Computed values

LDA predicts that the (001) surface of CuS (Cmcm, No. 63) (d_slab = 13.2 Å) has an E_surf of 0.85 J/m².

bond-order (force field) gives the (110) surface of zinc-blende CdSe (F-43m, No. 216) (d_slab = 11.0 Å) an E_surf of 0.75 J/m².

PBEsol gives the (001) surface of NaCl-type LuS (d_slab = 15.9 Å) an E_surf of 0.70 J/m².

PET-OMat-S (machine-learned potential) predicts that the (100) surface of CoCu (C2/m) (4.1 Å film) has an E_surf of 1.65 J/m².

PET-OMat-S (machine-learned potential) gives the (110) surface of CsCl-type CsH (Pm-3m) (13.6 Å film) an E_surf of 0.14 J/m².

PBE predicts that the (110) surface of HfZrZn (I4mm) (6.8 Å film) (remark: doubtful: it includes the strain energy of another functional's geometry) has an E_surf of 1.72 J/m².

optB88-vdW predicts that the (001) surface of epsilon-FeSi (P213) (4.4 Å film) (remark: doubtful: it includes the strain energy of another functional's geometry) has an E_surf of 2.32 J/m².

PBEsol predicts that the (010) surface of Cd2ZnSeTe2 (Imm2, No. 44) (d_slab = 10.9 Å) (remark: doubtful: it includes the strain energy of another functional's geometry) has an E_surf of 0.32 J/m².

r2SCAN gives the (001) surface of TiB (Pnma) (9.1 Å film) (remark: doubtful: it includes the strain energy of another functional's geometry) an E_surf of 3.27 J/m².

LDA predicts that the (001) surface of B20 MnSi (d_slab = 6.7 Å) (remark: doubtful: it includes the strain energy of another functional's geometry) has an E_surf of 2.75 J/m².

LDA gives the (110) surface of rock-salt TiC (Fm-3m) (6.1 Å film) (remark: doubtful: it includes the strain energy of another functional's geometry) an E_surf of 3.95 J/m². Measurements on TiC (Fm-3m) find a mean surface energy of 1.19 J/m² (polycrystal).

Stillinger-Weber (force field) gives the (10-10) surface of 4H-ZnS (d_slab = 10.0 Å) an E_surf of 1.03 J/m².

PET-OMAD-S (machine-learned potential) gives the (11-20) surface of BeGeAs2 (R3m, No. 160) (d_slab = 3.8 Å) an E_surf of 0.70 J/m².

SevenNet-0 (machine-learned potential) predicts that the (100) surface of TlInBi2 (Pmma) (7.2 Å film) has an E_surf of 0.21 J/m².

PBEsol predicts that the (001) surface of rutile-type ZrO2 (P42/mnm) (8.1 Å film) has an E_surf of 1.95 J/m². Experiment gives ZrO2 (monoclinic, P21/c) a mean surface energy of 1.9 J/m² (surface enthalpy, derived from calorimetric data).

MACE-MPA-0 (machine-learned potential) gives the (100) surface of CoNiGeSi (P21, No. 4) (d_slab = 13.7 Å) an E_surf of 1.01 J/m².

PET-MAD-S 1.6+D3(BJ) (machine-learned potential) predicts that the (11-20) surface of CuPt-ordered InAlP2 (R3m, No. 160) (d_slab = 8.1 Å) has an E_surf of 0.94 J/m².

r2SCAN predicts that the (001) surface of Co3Cu2 (Immm) (12.6 Å film) (remark: doubtful: it includes the strain energy of another functional's geometry) has an E_surf of 1.94 J/m².

PBEsol predicts that the (010) surface of LaCN2Cl (P21/m, No. 11) (d_slab = 4.0 Å) has an E_surf of 0.47 J/m².

PET-OMat-S (machine-learned potential) predicts that the (001) surface of PtPd2 (I4/mmm) (5.9 Å film) has an E_surf of 1.59 J/m².

PET-MAD-S 1.6 (machine-learned potential) predicts that the (010) surface of TaWN2 (Pmc21, No. 26) (d_slab = 11.7 Å) has an E_surf of 2.64 J/m².

PET-OMat-S (machine-learned potential) predicts that the (11-20) surface of SrPtAs (P63/mmc, No. 194) (d_slab = 6.4 Å) has an E_surf of 0.81 J/m².

WC predicts that the (110) surface of B2 CoAl (Pm-3m, No. 221) (d_slab = 7.9 Å) (remark: doubtful: it includes the strain energy of another functional's geometry) has an E_surf of 2.38 J/m².

MACE-MPA-0 (machine-learned potential) gives the (010) surface of PtNiGeSi (Pmc21, No. 26) (d_slab = 6.0 Å) an E_surf of 1.53 J/m².

PBEsol predicts that the (001) surface of LaNbO4 (I41/a) (14.7 Å film) has an E_surf of 0.79 J/m².

PET-OMAD-S (machine-learned potential) predicts that the (001) surface of rock-salt ZrN (d_slab = 9.2 Å) has an E_surf of 1.42 J/m².

r2SCAN gives the (11-20) surface of WMoC2 (P-6m2, No. 187) (d_slab = 4.3 Å) an E_surf of 3.80 J/m².

WC gives the (11-20) surface of Cd2HgS2Se (P3m1) (8.6 Å film) (remark: doubtful: it includes the strain energy of another functional's geometry) an E_surf of 0.30 J/m².

PET-OMat-S (machine-learned potential) gives the (110) surface of CsCl-type LiAg (d_slab = 6.7 Å) an E_surf of 0.61 J/m².

optB88-vdW predicts that the (001) surface of TiSi2-type TiGe2 (d_slab = 10.9 Å) (remark: doubtful: it includes the strain energy of another functional's geometry) has an E_surf of 1.55 J/m².

optB88-vdW gives the (100) surface of SrCaH4 (Pmn21, No. 31) (d_slab = 7.5 Å) (remark: doubtful: it includes the strain energy of another functional's geometry) an E_surf of 0.72 J/m².

PBEsol predicts that the (11-20) surface of Al2AsSb (P3m1) (10.4 Å film) has an E_surf of 0.56 J/m².